Calculated properties

orthorhombic Nb2Ta3N5 (Amm2); PET-OMAD-S (machine-learned potential); atomic volume 10.7 A^3/atom
rhombohedral Al2Tl2AuCo (R-3m); MACE-MPA-0 (machine-learned potential); atomic volume 21.5 A^3/atom
Ge3N4 (P31c), -1.5% uniaxial strain along [1-100]; PBEsol; atomic volume 12.4 A^3/atom
trigonal Sc2YN3 (P-3m1); PBE; atomic volume 12.6 A^3/atom
monoclinic Zr2I3Br3 (Pm); LDA; atomic volume 32.1 A^3/atom
orthorhombic In3As2Sb (Imm2); rev-vdW-DF2; atomic volume 31.9 A^3/atom
Mo4S3Se4Te (Cm); r2SCAN+D3(BJ); atomic volume 20.1 A^3/atom
monoclinic Pd2PSb2Cl (P21); r²SCAN; atomic volume 20.8 A^3/atom
CoRuAl2 (P4/mmm); PET-OMat-S (machine-learned potential); atomic volume 12.7 A^3/atom
monoclinic WSnO5 (Cc); PBEsol; atomic volume 12.0 A^3/atom
cubic rhenium ditelluride (Pa-3), +1.6% biaxial strain in the (110) plane; PBE; atomic volume 24.1 A^3/atom
tetragonal NiCo2Mn3 (P4/mmm), +0.8% biaxial strain in the (001) plane; PBE; atomic volume 12.0 A^3/atom